P-4m2 AlInP2(001) [zincblende (100)] on I-42d ZnSnP2(100), fit 3 / r2SCAN+rVV10 with HSE06 band edges (remark: not checked against measurements) / valence-band offset (AlInP2 minus ZnSnP2): -0.35 eV / conduction-band offset (AlInP2 minus ZnSnP2): 0.12 eV
InSe (0001) [P6_3/mmc]/Sr2Si (100) heterostructure / r2SCAN+rVV10 with HSE06 band edges / valence-band offset (InSe minus Sr2Si): -1.31 eV / conduction-band offset (InSe minus Sr2Si): -0.98 eV
cubic La2O3 (110)/Si (110) heterostructure / r2SCAN+rVV10 with HSE06 band edges / valence-band offset (La2O3 minus Si): -3.20 eV / conduction-band offset (La2O3 minus Si): 0.60 eV; vs experiment: the interface of Si with La2O3: valence band offset = 3 eV (Si's edge is the higher, film, XPS), conduction band offset = 2.3 eV (La2O3's edge is the higher, film, XPS)
R-3m CuRhO2(10-14) on F-43m CdTe(110) / r2SCAN+rVV10 with HSE06 band edges / valence-band offset (CuRhO2 minus CdTe): -1.05 eV / conduction-band offset (CuRhO2 minus CdTe): -0.05 eV
As2Se3 (010)/AuBr (001) heterostructure / r2SCAN+rVV10 with HSE06 band edges / valence-band offset (As2Se3 minus AuBr): 0.15 eV / conduction-band offset (As2Se3 minus AuBr): -0.39 eV
Pm-3m BaSnO3(110) on Cmc21 ZrGeTe4(010) / r2SCAN+rVV10 with HSE06 band edges / valence-band offset (BaSnO3 minus ZrGeTe4): -2.82 eV / conduction-band offset (BaSnO3 minus ZrGeTe4): -0.87 eV
Ibam Na3AgO2(110) on I41/amd Mg2NF(001) / r2SCAN+rVV10 with HSE06 band edges / valence-band offset (Na3AgO2 minus Mg2NF): 0.83 eV / conduction-band offset (Na3AgO2 minus Mg2NF): -0.54 eV
P4/nmm SnO(001) on Pnma SrHfO3(010) / r2SCAN+rVV10 with HSE06 band edges / valence-band offset (SnO minus SrHfO3): 2.43 eV / conduction-band offset (SnO minus SrHfO3): -3.07 eV